Calculated properties

According to HSE06 hybrid DFT, the (Sc_Al + Zr_Al) complex in wurtzite aluminum nitride (P6_3mc) (charge -1, spin 1, about Cs symmetry, nucleus: Al with 4 N at 1.84 to 1.90 Å, 3.19 Å from the atom with the most spin, mean of 2 alike) has a ²⁷Al nuclear quadrupole coupling constant (NQCC) of -3.01 MHz, an electric field gradient asymmetry parameter of 0.89, an atomic spin population (Voronoi partitioning) of 0.007 electrons, a s-projected spin magnetization within the atom's PAW sphere of 0.001 electrons and a p-projected spin magnetization within the atom's PAW sphere of 0.002 electrons.
According to ωB97M-V//ωB97X-D3(BJ), the gas-phase dissociation Hf(NMe2)3(SMe)⁺ → Hf(NMe2)3⁺ + SMe (remark: not checked against measurements) has an energy of dissociation at 0 K of 2.12 eV.
At the PBEsol on HSE06 geometries level, the K_Ga defect in beta-gallium oxide (C2/m) (charge -1, spin 1/2, on the Ga site with 6 O at a mean 2.00 Å, about C1 symmetry, nucleus: Ga with 4 O at 1.81 to 1.91 Å, 1.91 Å from the atom with the most spin) (remark: this charge is never the stable one) shows an e²qQ/h for ⁶⁹Ga of 21.3 MHz and an atomic spin population (Voronoi partitioning) of -0.003 electrons.
According to HSE06-D3(BJ)//r²SCAN+rVV10, the reaction AsH2C(CH3)3(g) + Cl* → AsHC(CH3)3* + HCl(g) (exchange with a surface group; the molecule's H atom bonds to the surface group's Cl atom, and the rest of the molecule stays on the surface) at a surface Ga atom at the trench's edge on β2(2×4) reconstruction of otherwise bare GaAs(001) (next to an H-covered As atom, in-plane cell area 2.55 nm²) (remark: not checked against measurements; a higher saddle may lie on the way; a lower path may exist; the barrier may be largely the molecule's release from another site) has an activation energy from the adsorbed state of 2.38 eV, a transition state energy with respect to the isolated reactants of 0.95 eV and an activation energy of the reverse reaction starting from the adsorbed products of 1.46 eV.
According to HSEsol, the (Lu_Hf + Sn_Hf) complex in monoclinic hafnium oxide (most favourable atomic arrangement for each defect charge) (remark: not checked against measurements) has a charge-state transition level (+/0) referenced to the VBM of 0.24 eV, a pressure coefficient of ε(+1/0) − EV of -3 meV/GPa and a pressure dependence of the (+1/0) level depth below EC, d(EC − ET)/dP of 14 meV/GPa.
At the r2SCAN meta-GGA level, a Zn atom (bonded to 4 O; 3.84 Å from the defect) at an O vacancy (charge 0; the missing O was bonded to 4 Zn; nearest metals Zn at 1.7 Å, Zn at 1.7 Å, Zn at 1.8 Å, Zn at 2.4 Å and Zn at 3.2 Å) in a-InZnO (In:Zn = 1:5) (remark: such values missed their lab check; a learned potential made the glass) shows a C_Q(⁶⁷Zn) of -24.1 MHz and a quadrupolar asymmetry parameter ηQ of 0.46.
According to HSE06 ΔSCF on r²SCAN+rVV10 geometries, an S atom (in F4S; bonded to 4 F) of reacted SF6 (split into F4S (on La) and 2 × F (on La)) on La2O3(0001) (hexagonal phase, clean surface) (coverage 0.83 × 10¹⁴ cm⁻²) (remark: not checked against measurements; other products may be lower; a little less sure, as it converged slowly) has an EB(S 2p3/2) − EB(S 2p3/2 of S bonded to 6 F in gas-phase SF6) of -5.10 eV.
According to r2SCAN meta-GGA, the Ba_B defect in boron nitride (BN) (F-43m) (remark: this charge state isn't settled) has a dNN(Ba–N) at q = -1 of 2.07 Å and an off-centre displacement of the Ba atom at charge -1 of 0.02 Å.
At the r2SCAN meta-GGA level, O vacancy with added S near the amorphous SiO2/amorphous InGaZnO4 interface (a-SiO2 side of interface 1, d = 1.6 Å) (remark: one site in one model; not checked against measurements) shows a reaction energy of passivation against elemental orthorhombic S8 (negative if exothermic), EF at gap center of a-InGaZnO4 of 0.61 eV and a ΔE for passivation by H2S with H2 released, negative if exothermic, EF at mid-gap of a-InGaZnO4 of 0.89 eV.
According to detailed balance with unit sticking on rev-vdW-DF2, Al(N(CH3)2)I2/Al-terminated D0₂₃-ZrAl3(110) (remark: this method missed its lab check on binding energies; some starts fell apart, so it may be short-lived) has a log10 of the desorption rate constant in s⁻¹ at 200 °C of -10.8, a log10 of the desorption rate constant in s⁻¹ at 300 °C of -5.7 and a log10 of the desorption rate constant in s⁻¹ at 400 °C of -2.2.
At the HSE06 on r²SCAN geometries level, cubic BN (F-43m) with Si at 3.12% of the B positions and a dopant density of 2.7 × 10²¹ /cm³ (neutral dopants in a periodic supercell, undoped r2SCAN lattice parameters, without SOC) (remark: this method missed its lab check) shows a rigid-band conductivity effective mass of the pure host at the same free-electron density of 0.431 m0 and an unscreened plasma energy of the undoped host in the rigid-band approximation at the same electron concentration of 2.92 eV.
According to binary-encounter-Bethe (BEB) theory on G0W0 levels//ωB97X-D3(BJ), gaseous ZnEtF (name: ethylfluorozinc) (remark: not checked against measurements) has an electron energy at the peak of the ionisation cross section of 92 eV.
According to G0W0@ωB97X-D3(BJ)//ωB97X-D3(BJ), gaseous SbH2(NHMe) (name: dihydrido(methylamido)antimony) (remark: not checked against measurements) has a binding energy of the occupied level numbered 8 from the HOMO, degenerate sets counted once of 18.4 eV, a binding energy of the occupied level numbered 9 from the HOMO, degenerate sets counted once of 21.7 eV and a binding energy of the occupied level numbered 10 from the HOMO, degenerate sets counted once of 27.0 eV.
At the r²SCAN molecular dynamics level, one impact of a neutral 25 eV Ar atom on unsupported monolayer graphene (incident along the normal, aimed at a point 0.1 Å from the highest C atom, on a line that passes 0.10 Å from C at the top and 1.36 Å from C at the top, slab at 0 K, depths below the host's highest atom, negative above it) (remark: one trajectory, not a mean) shows a projectile nearest-neighbour distance after 1.2 fs of 3.42 Å, a projectile nearest-neighbour distance after 7.1 fs of 2.77 Å, a projectile nearest-neighbour distance after 13.1 fs of 2.15 Å, a projectile nearest-neighbour distance after 19.8 fs of 1.65 Å, a projectile nearest-neighbour distance after 23.1 fs of 1.54 Å and a projectile nearest-neighbour distance after 33.3 fs of 1.76 Å.
At the LAK on r²SCAN geometries level, an In atom (bonded to 5 O; 3.28 Å from the defect) at interstitial H (charge +1; as a hydroxyl; nearest metals Zn at 2.4 Å, Zn at 2.5 Å, Zn at 2.6 Å, In at 2.7 Å and Zn at 3.0 Å) in amorphous In-Zn oxide (In:Zn = 1:2) (remark: such values missed their lab check, which had only other elements; a learned potential made the glass; the sign means little, as η is near 1) shows a ¹¹⁵In C_Q of -162 MHz.
According to HSE06 hybrid DFT, a C vacancy near the nitrided SiO2/4H-SiC interfaces on both polar faces (3.8 Å into the 4H-SiC from interface 1, the Si face, (0001), of 4H-SiC against nitrided SiO2, at a site bonded to 4 Si) (remark: one site in one model) has a net spin magnetic moment in charge state +2 of 0.00 Bohr magnetons and a d_min(Si–Si) across the vacancy, q = +2 of 3.23 Å.